Computed values

amorphous InGaZnO4, O atom (bonded to 2 Ga and 1 Zn; 3.04 Å from the defect) at an O vacancy (charge +2; the missing O was bonded to 1 In, 1 Ga and 1 Zn; nearest metals Ga at 2.1 Å, Zn at 2.1 Å, In at 2.5 Å, Ga at 3.0 Å and Zn at 3.4 Å) by r2SCAN meta-GGA (remark: not checked against measurements; a learned potential made the glass; without the cell's charged background, about 0.2 eV higher per unit of positive charge; with the core hole its sign may differ) => initial-state chemical shift of the O 1s binding energy from its mean in the defect-free film 0.53 eV, initial-state contribution to the O 1s binding energy shift, referenced to the same atom with no defect present 0.06 eV
SiMeCl3 adsorbed on amorphous SiO2 with 4.1 OH per nm², coverage 0.69 per nm², intact by r2SCAN+rVV10 (remark: one small patch, and a learned potential made the glass; the surface is metastable, as it has a lower form) => net Bader charge of the adsorbate 0.03 e, vacuum-level change caused by the adsorbate -0.24 eV